According to DFT-r2SCAN, oxygen vacancy near the a-SiO2/a-InGaZnO4 interface (model 2) (0.5 Å into the amorphous InGaZnO4 from interface 2, total charge 0, reaction: among the atoms of the O vacancy + H2, a step that breaks In-Si, Zn-O and H-H and forms In-O, In-O, In-O, In-H, Zn-O, Zn-O and Si-H) (remark: one path at one site in one model; not checked against measurements) has a reaction energy (final less initial state) of -1.00 eV.